Calculated properties

1. Cl_O in amorphous In-Zn oxide (In:Zn = 5:1), EF = EC, with ½Cl₂ and ½O₂ as reference states: HSE06 hybrid DFT (remark: a learned potential made the glass; not checked against measurements; the sites that gave a value needn't be typical; some sites trap no further electrons; some of its traps are shallow in r2SCAN, and may ionise in a larger cell) standard deviation of the formation energy over sites, charge state -1 0.54 eV
2. gas-phase reaction GeCl3(OH) → GeCl2(OH) + Cl: a collision-limit estimate on PBE0-D3(BJ) (remark: not checked against measurements) common logarithm of an upper bound on the high-pressure-limit rate constant in s⁻¹ at 200 °C -23.7, common logarithm of an upper bound on the high-pressure-limit rate constant in s⁻¹ at 300 °C -16.5, common logarithm of an upper bound on the high-pressure-limit rate constant in s⁻¹ at 400 °C -11.5
3. Ti2SnC MAX phase (P63/mmc): HSE06 hybrid DFT (remark: not checked against measurements) G/A (ballistic) across (0001) 0.314 ×10¹⁵ S/m², G/A (ballistic) across (101̄0) 0.640 ×10¹⁵ S/m², G/A (ballistic) across (112̄0) 0.642 ×10¹⁵ S/m², G/A (ballistic) across (101̄1) 0.643 ×10¹⁵ S/m², direction-averaged specific Sharvin conductance 0.572 ×10¹⁵ S/m²
4. gas-phase dissociation SnPhCl3 → SnCl3 + Ph: r2SCAN-D4//ωB97X-D3(BJ) (remark: not checked against measurements) bond dissociation energy at 0 K 2.94 eV
5. first transition state for Ga–N bond cleavage in Ga(OH)₂(H₂O)-NH₂ (GaN cluster model) by HF in water, 3 further explicit waters, etchant at 1 mol/L, a path on which the metal first binds the new group; at this point: Ga-F forms and 3 H transfers: ωB97M-V/SMD//B3LYP-D4 Wiberg bond order between the central Ga and the leaving N 0.42, IAO charge on the central Ga atom 1.32 e, intrinsic atomic orbital (IAO) charge of the departing nitrogen -0.78 e, Wiberg index of the developing Ga···F bond 0.21
6. clean Si(001)-2×1, reaction SbH3(g) → SbH2* + H* (dissociative adsorption) at neighbouring atoms of two dimers in one row (bare Si and bare Si), 2.36 nm² cell: r2SCAN+rVV10 (remark: a state with two lone dangling bonds may have a lower, spin-polarized form) ΔZPE of reaction (separated reactants → product) 0.08 eV
7. amorphous Si₃N₄ with surface densities of 4.3 NH₂ and 4.3 NH per nm², reaction N-H* + WOCl4 → N-WOCl3* + HCl, surface cell area 1.16 nm², p = 10 Pa: transition-state theory on HSE06-D3(BJ)//r2SCAN+rVV10 (remark: r2SCAN+rVV10 missed its lab check on sticking probabilities; includes a surface proton's move; its edge-sharing tetrahedra may be unusually reactive; one patch of a glass that a learned potential made; the saddle may be that of another motion; the slab has a lower form) activation energy for reaction out of the adsorbed state from the Arrhenius equation at 250 °C 1.29 eV, log10 of the forward rate constant from the adsorbed state (s⁻¹) at 250 °C 3.3
8. freestanding Hf₀.₅Zr₀.₅O₂ membrane with (001) faces and 6 cation layers, derived from the tetragonal P42/nmc polymorph, 2 HCl adsorbed on each side of the slab per 26 Å² cell, Hf and Zr on alternating planes, indexed to a 3.6 × 3.6 × 5.2 Å bulk cell: LDA on r2SCAN+rVV10 geometries (remark: not checked against measurements) surface energy σ (mean of both faces, relative to the crystal and free HCl at 0 K) -0.49 J/m², total energy referenced to the bulk monoclinic (P21/c) crystal and isolated HCl molecules at T = 0 K -45.3 meV per cation, energy of the uncleaved crystal above the bulk monoclinic phase (space group P21/c) 84.5 meV per cation, integral adsorption energy per HCl, starting from the uncovered film (negative for exothermic uptake) -1.752 eV
9. the reaction SiCl2F2* → SiClF2* + Cl* on Ni-terminated δ-Ni2Si(100) (axes b < a < c): rev-vdW-DF2 Si-Cl separation at the saddle point for the dissociating bond 2.11 Å, absolute value of the transition-state imaginary frequency, frozen slab 72 1/cm, net adsorbate charge at the transition state from Bader analysis -0.17 e, ZPE difference between transition state and initial state -0.02 eV
10. amorphous InGaZnO4 (cooled at 270 K/ps), In atom (bonded to 6 O; 2.25 Å from the defect) at an O vacancy (charge 0; the missing O was bonded to 1 In, 1 Ga and 2 Zn; nearest metals Ga at 1.5 Å, Zn at 1.8 Å, In at 2.3 Å, Zn at 2.6 Å and Ga at 3.4 Å): r2SCAN meta-GGA (remark: such values missed their lab check, which had only other elements; a learned potential made the glass; the structure isn't a minimum in HSE06; includes a lasting rearrangement of the glass) C_Q (e²qQ/h) of ¹¹⁵In 357 MHz, EFG asymmetry parameter η 0.84
11. gas-phase electron-impact dissociative ionization e + OsOCl → OsO⁺ + Cl + 2e: r2SCAN-D4//ωB97X-D3(BJ) (remark: not checked against measurements; a ground state's spin is unsure) Eth (thermochemical, 0 K) 13.54 eV
12. S replacing Ni at a (111) twin boundary in NiSi (MnP-type), 2.63 solutes per nm² of boundary: r2SCAN meta-GGA shortest S-Ni contact 2.23 Å, shortest S-Si contact 2.26 Å, Q_Bader of solute S -1.19 e, expansion normal to the boundary relative to the clean boundary 0.29 Å
13. amorphous TiO₂ with 4.1×10¹⁴ OH/cm², HfCl4 adsorbed on a full inhibitor layer of acetic acid (bound by AcOH + OH* → C2H3O2* + H2O; 4.1 per nm²), less one molecule per cell,, A = 1.46 nm² per cell: rev-vdW-DF2//r2SCAN+rVV10 (remark: not checked against measurements; one patch of a glass that a learned potential made) E_ads of the molecule (negative = bound) -1.01 eV
14. hydroxylated monoclinic HfO₂(1̄11) with 2.3 terminal and 2.3 bridging OH/nm², reaction O-H* + O-HfBr3* → (O)2HfBr2* + HBr (later ligand exchange; following O-H* + HfBr4 → O-HfBr3* + HBr; the grafted Hf is bonded to two O and one OH of the surface), A = 1.31 nm² per surface cell: r2SCAN+rVV10 (remark: other bonds change too; the saddle may be that of another motion) qB(reacting O, TS) -1.23 e, qB(reacting H, TS) 0.23 e, qB(reacting Br, TS) -0.19 e
15. gaseous ReO, name: rhenium monoxide: r2SCAN-D4//ωB97X-D3(BJ) (remark: the doublet is spin-contaminated, so the true gap may differ much; a ground state's spin is unsure; lacks the spin-orbit correction) change in electronic energy from quartet to doublet -0.04 eV
16. Ga-Zn-O in the amorphous phase (Ga:Zn at. ratio 1:2), O atom (bonded to 2 Ga and 2 Zn at 1.88 to 2.09 Å), quenched sample no. 2, free of defects: r2SCAN with semicore states (remark: such values missed their lab check; a learned potential made the glass) ¹⁷O quadrupolar coupling constant C_Q -1.80 MHz
17. Hf-substituted rutile TiO₂ (1 Hf_Ti per 16-f.u. cell), stress-free, space group Fmmm: r2SCAN+rVV10 (remark: not checked against measurements) O weight at the valence band maximum (VBM) 0.97, normalized projection of the CBM onto Ti atoms 0.96
18. surface reaction cyclo[CCHCH₂CHCHCHCHCH](ads) → cyclo[CCCH₂CHCHCHCHCH](ads) + H(ads) on Cu(111): r2SCAN+rVV10//rev-vdW-DF2 (remark: not checked against measurements) surface reaction energy ΔE, each adsorbate in its own cell 0.19 eV
19. a-In–Ga–Zn–O with cation ratio In:Ga:Zn = 3:1:2, O atom (of a hydroxyl; neighbours In at 2.32 Å (which has 6 O), In at 2.34 Å (6 O), In at 2.36 Å (6 O); H at 0.972 Å; 0.97 Å from the defect) at interstitial H (charge +1; as a hydroxyl; nearest metals In at 2.6 Å, In at 2.6 Å, In at 2.7 Å, In at 3.1 Å and In at 3.3 Å), broadening = 1 eV, energy calibrated to expt. ZnO peak: LAK with a full core hole on r2SCAN geometries (remark: such values missed their lab check; a learned potential made the glass) oxygen K-edge photoabsorption onset (defined by σ reaching 0.25 Mb) 533.10 eV, O K-edge XAS centroid (528–548 eV) 538.56 eV, X-ray absorption peak energy Ep (O K edge, 1st of 3 peaks) 535.0 eV, O K-edge XAS peak position (peak 2 of 3) 538.5 eV, O K-edge absorption peak energy (3rd of 3 peaks) 540.8 eV
20. Li-Ga co-doped wurtzite ZnO with 8.33% Li and 8.33% Ga on the cation sites, no applied stress, one SQS realization with cell contents Zn₄₀Li₄Ga₄O₄₈, uniformly poled (one domain): r2SCAN meta-GGA (remark: the same calculation in r2SCAN+rVV10 missed its lab check) piezoelectric modulus d33 12.5 pm/V, piezoelectric modulus d31 -6.0 pm/V, piezoelectric modulus d15 -12.3 pm/V, d33,f (clamped film, along c) 6.45 pm/V
21. electron-induced loss of a singly charged fluorine cation from gas-phase PtOF₂ leaving neutral PtOF and 2 free electrons: r2SCAN-D4//ωB97X-D3(BJ) (remark: not checked against measurements; a ground state's spin is unsure) Eth (thermochemical, 0 K) 20.58 eV
22. 4H-SiC (P63mc), B on Si's site next to B on Si's site, in its lowest form at each charge: DD-r2SCAN (remark: not checked against measurements) ε(0/-) − Ev 1.03 eV, linear pressure coefficient of ε(0/-1) − E_VBM -2 meV/GPa, shift per unit pressure of the (0/-1) trap depth measured from the conduction band edge, EC − ET 5 meV/GPa
23. gaseous AlBr3(C2H4), name: tribromo(ethylene)aluminium: binary-encounter-Bethe (BEB) theory on Hartree-Fock orbitals with an ωB97M-V threshold (remark: not checked against measurements) peak electron-impact TICS 19.0 Å², electron energy at the ionization cross section maximum 64 eV
24. second transition state in the aqueous cleavage of the Si-N bond of Si(NH2)2F-NHSiH3 (a cluster model of silicon nitride) by water, 3 further explicit waters, in pure water, associative path; at this point: 3 H transfers: ωB97M-V/SMD//B3LYP-D4 Wiberg bond order between the central Si and the leaving N 0.74, IAO charge on the central Si atom 1.79 e, intrinsic atomic orbital (IAO) charge of the departing nitrogen -1.18 e
25. LaF3(0001), reaction La* + CH3CN(g) → La(CH3CN)* at a top La atom (originally bonded to 9 F), 1.33 nm² cell: RPBE//r2SCAN+rVV10 (remark: not checked against measurements) ΔE of ligand uptake -0.01 eV
26. single Ag atom on a freestanding h-BN sheet, one layer thick, with a divacancy: r2SCAN+rVV10 (remark: not checked against measurements; leaving the opening costs more) activation energy for penetration of the sheet from the site where it lands 0.11 eV
27. Sc-doped wurtzite GaN with Sc on 50% of cation sites, filling adjacent (0001) planes one after another, zero stress, Ga₂₄Sc₂₄N₄₈ supercell, homogeneous polarization switching via the layered hexagonal phase: DFT-LDA (remark: not checked against measurements) polarization switching barrier 82.5 meV per formula unit, energy difference between the reversed and initial states at fixed dopant positions 0.0 meV per formula unit
28. RuCp2 adsorbed on bare cubic TaN(100), distorted, molecular adsorption, coverage 0.65 nm⁻²: vdW-DF2 (remark: the same calculation in r2SCAN+rVV10 missed its lab check; the thin slab distorts; the surface is metastable, as it has a lower form) electronic adsorption energy ΔE_ads, exothermic negative -0.56 eV
29. polar o-ZrO₂ with 12.5% of the cations replaced by Ti, (111) film, equibiaxial strain 0%, one SQS realization, cell contents Zr₂₈Ti₄O₆₄: r2SCAN+rVV10 cell volume per cation 33.33 Å³, average anion off-centering along the polar direction, relative to the fluorite sites 0.268 Å, half the trace of the in-plane stress tensor (tensile positive) -0.3 GPa
30. Mg substituting for Si at the Σ11 (113)[1-10] symmetric tilt grain boundary in fluorite CoSi2, most stable site, one solute atom per 0.94 nm²: r2SCAN meta-GGA distance between the magnesium solute and its closest cobalt neighbor 2.48 Å, distance between the magnesium solute and its closest silicon neighbor 2.62 Å, Mg solute charge from Bader analysis 1.59 e, magnesium solute atomic volume from Voronoi analysis 16.5 Å³
31. gas-phase reaction cyclo[C(CH2CH3)CH2CH2CHCHCH] → cyclo[C(CH2)CH2CH2CHCHCH] + CH3: PBE0-D3(BJ) ΔH_298K of reaction 273.5 kJ/mol, reaction entropy at 298 K and 1 bar 167 J/(mol K)
32. the product complex of the gas-phase protolysis Ta((CH3)3CN)(N(CH3)2)3 + HCl → Ta((CH3)3CN)(N(CH3)2)2Cl + HN(CH3)2, singlet: ωB97X-D3(BJ) length of the Ta–N bond that is cleaved in the reaction 2.40 Å, Mayer bond order of the Ta–N bond broken in the reaction 0.36, length of the H–Cl bond that is cleaved in the reaction 2.62 Å, Mayer bond order of the H–Cl bond broken in the reaction 0.02, Ta-Cl internuclear distance for the bond formed in going from reactants to products 2.45 Å, Ta-Cl Mayer bond order (bond formed by the reaction) 0.83